crystal  space group  system  method  remark  result
GeSiN₂O  Cm  +3% (001) biaxial strain, out-of-plane dimension fixed  PET-OMat-S (machine-learned potential)  -  total energy per atom referenced to zero strain 20.96 meV atom⁻¹; average in-plane stress (tensile positive) 8.633 GPa
SnGeSi₂O₈  Pm  (001)-plane biaxial strain: +1.5%  SevenNet-l3i5+D3(BJ) (machine-learned potential)  -  total energy per atom referenced to zero strain 4.877 meV atom⁻¹; average in-plane stress (tensile positive) 5.568 GPa
Ge₃Si  P3m1  sheared by +3.6% between the [11̄00] and [0001] axes  PET-OMAD-S (machine-learned potential)  -  total energy per atom referenced to zero strain 3.526 meV atom⁻¹; shear stress τ 1.412 GPa
Si₃GeSn₂  I4̄m2  sheared by +4.5% between the [001] and [110] axes  PBEsol  -  total energy per atom referenced to zero strain 8.242 meV atom⁻¹; shear stress τ 2.342 GPa
Fe₁₄CoNi  Cmmm  (001)-plane biaxial strain: +2%  PBEsol  doubtful  total energy per atom referenced to zero strain 8.937 meV atom⁻¹
cubic perovskite KNbO₃  -  +2.25% (001) biaxial strain, out-of-plane dimension fixed  PBEsol  -  total energy per atom referenced to zero strain 18.30 meV atom⁻¹; average in-plane stress (tensile positive) 9.692 GPa
ZrCo6Ge6  P6/mmm  +3% biaxial strain in the (0001) plane  PET-MAD-S 1.6 (machine-learned potential)  -  total energy per atom referenced to zero strain 22.12 meV atom⁻¹; average in-plane stress (tensile positive) 8.634 GPa
HfZrO₄  P2₁  (010)-plane biaxial strain: +3%  PBEsol  -  total energy per atom referenced to zero strain 25.32 meV atom⁻¹; average in-plane stress (tensile positive) 11.51 GPa
Ga₆AsSb₅  Cm  (001)-plane biaxial strain: +1%  r2SCAN  -  total energy per atom referenced to zero strain 1.985 meV atom⁻¹; average in-plane stress (tensile positive) 1.183 GPa
Rb₂PdC₂  P3̄m1  +1.5% (0001) biaxial strain, out-of-plane dimension fixed  PBE  -  total energy per atom referenced to zero strain 1.528 meV atom⁻¹; average in-plane stress (tensile positive) 0.667 GPa
FePt₂Cu  Pmmm  -2% strain applied along the [010] axis  CHGNet 0.3.0 (machine-learned potential)  -  total energy per atom referenced to zero strain 0.597 meV atom⁻¹; stress along the uniaxial loading direction (positive for tension) -0.681 GPa
Be10ZnCdO12  P1  +1% biaxial strain in the (010) plane  PBE  -  total energy per atom referenced to zero strain 1.551 meV atom⁻¹; average in-plane stress (tensile positive) 3.298 GPa
Ba₂ZrTiO₆  P4/mmm  -1.5% strain along [001], no Poisson relaxation  PET-OMat-S+D3(BJ) (machine-learned potential)  -  total energy per atom referenced to zero strain 3.083 meV atom⁻¹; stress along the uniaxial loading direction (positive for tension) -4.867 GPa
Ga₂AlP₂Sb  Imm2  (001)-plane biaxial strain: -2.25%  CHGNet 0.3.0 (machine-learned potential)  -  total energy per atom referenced to zero strain 3.948 meV atom⁻¹; average in-plane stress (tensile positive) -1.232 GPa
TiNbGe₂  Amm2  (100)-plane biaxial strain: +0.75%  r2SCAN+SOC  doubtful: it includes the strain energy of another functional's geometry  total energy per atom referenced to zero strain -2.101 meV atom⁻¹
CdHgS2  P3m1  -1% uniaxial strain along [11-20]  LDA  -  total energy per atom referenced to zero strain 0.348 meV atom⁻¹; stress along the uniaxial loading direction (positive for tension) -0.458 GPa
ZrMoO₅  Pm  (010)-plane biaxial strain: +1%  CHGNet 0.3.0+D3(BJ) (machine-learned potential)  -  total energy per atom referenced to zero strain 2.243 meV atom⁻¹; average in-plane stress (tensile positive) 2.429 GPa
SnSi₂  Cm  +3.6% strain applied along the [100] axis  r2SCAN+D3(BJ)  -  total energy per atom referenced to zero strain 11.07 meV atom⁻¹; stress along the uniaxial loading direction (positive for tension) 4.037 GPa
Mg₂SnSiN₄  I4̄  (001)-plane biaxial strain: +3%  PET-OMAD-S+D3(BJ) (machine-learned potential)  -  total energy per atom referenced to zero strain 7.166 meV atom⁻¹; average in-plane stress (tensile positive) 3.256 GPa
SnAsSe₃  -  freestanding sheet, uniaxially strained in-plane by +2.4%, normal to a shortest lattice vector  SevenNet-l3i5 (machine-learned potential)  -  total energy per atom referenced to zero strain 1.050 meV atom⁻¹; uniaxial stress as force per unit width (positive for tension) 0.314 N/m
cristobalite-type BAsO₄  -  +3% (110) biaxial strain, out-of-plane dimension fixed  PET-MAD-S 1.6+D3(BJ) (machine-learned potential)  -  total energy per atom referenced to zero strain 9.685 meV atom⁻¹; average in-plane stress (tensile positive) 4.357 GPa
alpha-CsCl  Pm3̄m  (110)-plane biaxial strain: +1.5%  r2SCAN  -  total energy per atom referenced to zero strain 1.502 meV atom⁻¹; average in-plane stress (tensile positive) 0.482 GPa
GeSi3  Cm  +2% uniaxial strain along [001]  MACE-MPA-0 (machine-learned potential)  -  total energy per atom referenced to zero strain 2.518 meV atom⁻¹; stress along the uniaxial loading direction (positive for tension) 1.813 GPa
Hf₄AuAgAl₆  C2/m  (001)-plane biaxial strain: -2%  MACE-MPA-0 (machine-learned potential)  -  total energy per atom referenced to zero strain 13.17 meV atom⁻¹; average in-plane stress (tensile positive) -6.163 GPa
Cd₄SeTe₃  R3m  +3% (101̄0) biaxial strain, out-of-plane dimension fixed  PET-OMat-S (machine-learned potential)  -  total energy per atom referenced to zero strain 15.16 meV atom⁻¹; average in-plane stress (tensile positive) 2.193 GPa
NaGdGa6  P4/mmm  -3% biaxial strain in the (110) plane  CHGNet 0.3.0 (machine-learned potential)  -  total energy per atom referenced to zero strain 3.531 meV atom⁻¹; average in-plane stress (tensile positive) -1.012 GPa
Zn₂HfSnO₆  P2₁/c  (010)-plane biaxial strain: -3%  MACE-MPA-0 (machine-learned potential)  -  total energy per atom referenced to zero strain 21.06 meV atom⁻¹; average in-plane stress (tensile positive) -10.03 GPa
rock-salt AgCl  Fm3̄m  +0.75% strain applied along the [110] axis  PBEsol  -  total energy per atom referenced to zero strain 0.053 meV atom⁻¹; stress along the uniaxial loading direction (positive for tension) 0.127 GPa
orthorhombic MnNiGe  Pnma  +2.4% uniaxial strain along [010]  PET-OMat-S (machine-learned potential)  -  total energy per atom referenced to zero strain 1.916 meV atom⁻¹; stress along the uniaxial loading direction (positive for tension) 2.062 GPa
Cu₃Al₅  Pm  -1% strain applied along the [100] axis  MACE-MPA-0 (machine-learned potential)  -  total energy per atom referenced to zero strain 0.367 meV atom⁻¹; stress along the uniaxial loading direction (positive for tension) -0.850 GPa
PtPdNi₂Si₄  Pm  (100)-plane biaxial strain: -2%  PBE  doubtful  total energy per atom referenced to zero strain 9.339 meV atom⁻¹
Cu6InBi  Pmm2  +3% biaxial strain in the (001) plane, other dimensions held  PET-MAD-S 1.6 (machine-learned potential)  -  total energy per atom referenced to zero strain 17.46 meV atom⁻¹; average in-plane stress (tensile positive) 5.851 GPa